Simulation summary

PBEsol+DMFT predicts that the (110) face of titanium gallium oxide Ti₃GaO (Cmcm, No. 63) (d_slab = 8.9 Å) has a largest long-lived d-shell local moment in the paramagnetic state of 0.435 Bohr magnetons, a largest instantaneous d-shell magnetic moment of 1.661 Bohr magnetons and a quasiparticle mass enhancement 1/Z of 1.310. r²SCAN+SOC predicts that the (11-20) face of potassium hexafluoroiridate(V) (R-3m, No. 166) (d_slab = 3.8 Å) has a maximum site-projected spin moment of 1.086 Bohr magnetons and a magnitude of the largest atomic orbital magnetic moment of 0.280 Bohr magnetons.